Calculated properties

Calculations on the recoil ejection of Mg from the surface of fluorinated MgO(111), with 13.1 bridging F per nm² (kick along the outward normal to the Mg atom, which has 3 Mg-O and 3 Mg-F bonds to the surface and lies 0.96 Å below the highest atom, 0.91 nm² cell at 0 K, one trajectory after a recoil of 16.58 eV) with r2SCAN molecular dynamics yield an elevation of Mg relative to its starting height at an elapsed time of 37.94 fs of 3.58 Å, an elevation of Mg relative to its starting height at an elapsed time of 45.22 fs of 4.02 Å, an elevation of Mg relative to its starting height at an elapsed time of 55.34 fs of 4.55 Å, an elevation of Mg relative to its starting height at an elapsed time of 66.87 fs of 5.09 Å and an elevation of Mg relative to its starting height at an elapsed time of 77.29 fs of 5.53 Å.